With BEEF-vdW, we obtain for In4AuAs5 (Imm2) a volume per atom of 29.5 Å3/atom.